Calculated properties

[r2SCAN+rVV10 with HSE06 band edges] SnSe (100) (Pnma)/SrNiF₆ (112̄0) junction: valence offset (film less substrate) = 3.13 eV, conduction offset (film less substrate) = 0.282 eV
[r2SCAN+rVV10 with HSE06 band edges] MgBr₂ (0001)/BiOI (001) junction: valence offset (film less substrate) = -1.07 eV, conduction offset (film less substrate) = 2.38 eV
[r2SCAN+rVV10 with HSE06 band edges] TiO₂ (110) (P4₂/mnm)/HfSiO₄ (100) junction: valence offset (film less substrate) = 1.60 eV, conduction offset (film less substrate) = -2.32 eV
[r2SCAN+rVV10 with HSE06 band edges] MgCl₂ (0001)/GaPO₄ (0001) junction: valence offset (film less substrate) = -0.669 eV, conduction offset (film less substrate) = -0.380 eV
[r2SCAN+rVV10 with HSE06 band edges] Fm-3m KF(100) on Fddd Sc2S3(001): valence offset (film less substrate) = -4.29 eV, conduction offset (film less substrate) = 2.18 eV
[r2SCAN+rVV10 with HSE06 band edges] SrF₂ (111)/InP (111)A junction, lattice match 3: valence offset (film less substrate) = -5.29 eV, conduction offset (film less substrate) = 2.40 eV [experiment: the interface of SrF2 with InP: valence band offset 6.4 eV (in size, (001) face, photoemission), conduction band offset 3.46 eV (in size, (001) face, photoemission)]
[r2SCAN+rVV10 with HSE06 band edges] P-3m1 HfS2(0001) on F-43m BeSe(110), fit 2: valence offset (film less substrate) = -0.331 eV, conduction offset (film less substrate) = -1.82 eV
[r2SCAN+rVV10 with HSE06 band edges] rhombohedral Al₂O₃ (0001)/TeO₃ (0001) junction, lattice match 2: valence offset (film less substrate) = 0.0801 eV, conduction offset (film less substrate) = 5.13 eV